Compound, Space group, Case, lab value, Theory, Result
GaTeI, Pmn2_1, -, -, r2SCAN+rVV10 shifted to the HSE06 gap, refractive index at 589 nm (along a) 2.90; refractive index at 589 nm (along b) 2.76; refractive index at 589 nm (along c) 2.88
Tl2NdSmSe4, P2/m, -, -, r2SCAN+rVV10, electron mass (along a) 0.54 m_e; electron mass (along b) 0.60 m_e; electron mass (normal to the ab plane) 4.7 m_e
PaSnCl6, R-3, -, -, r2SCAN+rVV10, electron density of states mass 4.3 m_e; effective density of conduction states at 300 K 2.2e+20 per cm³; distance to the next conduction band of its spin 0.02 eV; distance to the conduction bottom of the other spin 0.39 eV; hole density of states mass 25 m_e; effective density of valence states at 300 K 3.1e+21 per cm³
MnRhTiO6, P-31c, -, -, r2SCAN+U, resistivity times mean free path along worst axis 100 ×10⁻¹⁶ Ω m²; spin polarisation of current 100 %
MgRhCu4, F-43m, -, -, r²SCAN, states at the Fermi level 0.42 per eV per atom
Fe4RhIr3, Pmmm, -, -, r²SCAN, energy of formation -0.21 eV/atom
Sc4IrCu2Ga, R-3m, -, -, r²SCAN, mean Bader charge (Sc) 1.52 e; mean Bader charge (Ir) -2.45 e; mean Bader charge (Cu) -1.08 e; mean Bader charge (Ga) -1.48 e
BaCoO2Br, Cmcm, -, -, HSE06, computed band gap 3.68 eV
Pd2PoO4, I4_1/a, -, -, r2SCAN + SOC, r2SCAN gap with the coupling 0.24 eV
SrY2Ag3, P4/mmm, -, -, r²SCAN, elastic constant (C11) 76.2 GPa; elastic constant (C12) 44.4 GPa; elastic constant (C13) 40.4 GPa; elastic constant (C33) 86.4 GPa; elastic constant (C44) 22.4 GPa; elastic constant (C66) 29.8 GPa
Sc5IrPd2, I4/mcm, -, -, r²SCAN, volume 19.8 Å³/atom
CaLa2InN, P4/mmm, -, -, r2SCAN+rVV10, energy of formation -1.03 eV/atom
Ba4As2BrCl, P2/m, -, -, r2SCAN+rVV10, "electrons per atom (filled shells, Ba 5p) 6.0; band centre from the valence band top (filled shells, Ba 5p) -12.92 eV; electrons per atom (filled shells, As 4s) 1.8; band centre from the valence band top (filled shells, As 4s) -8.31 eV; electrons per atom (filled shells, As 4p) 5.0; band centre from the valence band top (filled shells, As 4p) -0.38 eV"
Cs2Rb2HgSb2, R-3m, -, -, r2SCAN+rVV10, quadrupole coupling size (Rb) 4.67 MHz; highest NQR line (Rb) 2.33 MHz; field gradient Vzz (Sb) 24.8 ×10²¹ V/m²; field gradient's asymmetry (Sb) 0.00; quadrupole coupling size (Sb) 325 MHz; highest NQR line (Sb) 97.5 MHz
NaLiCd2Cl6, R3, -, -, r²SCAN, mean electron mass 0.46 m_e
Ti2Ru3Sn, P4/mmm, -, -, r²SCAN, volume 15.1 Å³/atom
Sr2CuO2Cl, R-3m, -, -, r²SCAN, elastic constant (C11) 89.5 GPa; elastic constant (C12) 45.6 GPa; elastic constant (C13) 36.2 GPa; elastic constant (C33) 86.6 GPa; elastic constant (C44) 17.6 GPa; elastic constant (C14) 4.4 GPa
LaRhGa6, P4/mmm, -, -, r²SCAN, shear modulus 40.2 GPa; Young's modulus 106 GPa; Poisson ratio 0.31; density 7.32 g/cm³; hydrostatic bulk modulus 93.5 GPa; universal anisotropy index 0.07
Au2InTe4, I4_1/amd, -, -, r2SCAN+rVV10, mean Bader charge (Au) -0.18 e; mean Bader charge (In) 0.72 e; mean Bader charge (Te) -0.09 e
NaW2O5(AsO4), P2_12_12_1, -, -, r²SCAN, hole mass (along a) 1.9 m_e; hole mass (along c) 16 m_e; hole mass (along b) 47 m_e
Cs2Hg3Se4, Ibam, -, "density = 6.83 g/cm³ (orthorhombic, X-ray density)", r2SCAN+rVV10, energy above hull 0.0 meV/atom; cohesive energy 2.38 eV/atom; density 6.81 g/cm³; formation energy with spin-orbit coupling -0.761 eV/atom
Sc2Ru5B4, Pbam, 99Ru nuclear gamma resonance (NGR) spectrum, -, r²SCAN, mean isomer shift against Ru metal -0.26 mm/s
VPt5Ge, P4/mmm, -, -, r²SCAN, resistivity times mean free path along worst axis 48.1 ×10⁻¹⁶ Ω m²; spin polarisation of current 12 %
Mg3ZnGa2, Ibam, -, -, r²SCAN, reflectance (450 nm) 78 %; reflectance (550 nm) 75 %; reflectance (633 nm) 67 %; reflectance (650 nm) 66 %